According to MACE-MPA-0 (machine-learned potential), CuGeAsSe in R3m, rhombohedral has a cell volume per atom of 22.4 A^3/atom.
At the DFT-HSE06 level, FeC4O4 in Ibam, orthorhombic (+2% uniaxial strain along [100], other dimensions held) shows a computed band-gap energy of 3.07 eV.
At the DFT-r2SCAN level, LiCo2Zr2 in Immm, orthorhombic (-3% uniaxial strain along [010]) shows a first-shell Zr bond distance (max.) of 3.108 Å and a strain averaged over the two transverse directions of 1.086 %.
At the MACE-MPA-0 (machine-learned potential) level, Ni2PtTiSi4 in Pm, monoclinic (remark: doubtful: it relaxed to a cell whose proportions differ from the given one's by over 8%) shows a cell volume per atom of 13.8 A^3/atom.